Simulation summary

cubic Rb2RhInH6 [Fm-3m] by r²SCAN => net spin moment 0.00 μ_B/atom
Ac(HF2)3 [Pm-3] by HSE06, of the electrons alone, at long wavelengths => birefringence 0.000, refraction index 1.490
orthorhombic KPtSi [Pnma] by GGA-PBEsol => formation enthalpy -0.37 eV atom⁻¹
cubic Cs2TlIrF6 [Fm-3m] by HSE => calculated minimum direct band gap 4.22 eV
hexagonal SrPt3In2 [P6mm] by anisotropic Eliashberg theory in PBEsol => T_c obtained by solving the anisotropic Eliashberg equations 0.0 K
CaAu2 [P6/mmm] by r²SCAN => formation enthalpy -0.75 eV atom⁻¹
rhombohedral Zr3O [R-3c] by PBEsol, Reuss's bound at 300 K => Reuss lower bound on the bulk modulus at T = 300 K from GGA-PBEsol 139 GPa
Ti2O3(OH)2·2H2O [P21/m] by r2SCAN+rVV10 => net spin moment 0.00 μ_B/atom
tetragonal AcRu2Ga2B [P4/mmm] by r²SCAN => mass per unit volume 9.29 g/cc, cohesive energy 5.29 eV atom⁻¹, DOS at E_F 0.21 per eV per atom
trigonal Ga2B3N3Te2 [P3] by HSE06+D3 => formation enthalpy -0.86 eV atom⁻¹
orthorhombic YO(IO3) [Pca2_1] by r²SCAN (remark: without LO-TO splitting) => maximum zone-center phonon frequency (no LO-TO splitting) 797 cm-1
orthorhombic Na3AlP2 [Ibam] by r2SCAN+rVV10 => calculated Kane energy parameter of the lowest vertical band-to-band transition 1.47 eV, calculated absorption onset relative to the band gap 0.42 eV
Nb4SnB2S [P-6m2] by r²SCAN => α_V K_T (r2SCAN, 300 K) 3.43 MPa/K
antiperovskite Sc3InN by r²SCAN => intrinsic resistivity at 300 K 21.5 uOhm cm
PdAl2S4 [I4/m] by r2SCAN+rVV10 => mass per unit volume 3.39 g/cc, energy above the convex hull of competing phases 62 meV/atom, cohesive energy 4.44 eV atom⁻¹
tetragonal Cd2SnSe4 [P-42m] by r2SCAN+rVV10 => calculated bandgap 1.16 eV